DFT results

[LAK on r2SCAN geometries] amorphous InGaZnO4, Ga atom (bonded to 4 O; 3.67 Å from the defect) at interstitial H (charge -1; as H on metal; nearest metals Zn at 1.7 Å, Zn at 1.8 Å, Ga at 3.0 Å, Ga at 3.0 Å and Zn at 3.2 Å) (remark: such values missed their lab check; a learned potential made the glass; usually not the lowest form at this charge): ⁷¹Ga NMR quadrupolar coupling parameter C_Q = -11.9 MHz